Computed values

Formula & Space group & Method & Remark & Energy of mixing from YPo and YTe in the Fm-3m structure [meV/atom] \\
\hline
Y$_{4}$Po$_{3}$Te & No. 221 & rev-vdW-DF2 & doubtful: the cell and its end members may not have kept one structure & 7.360 \\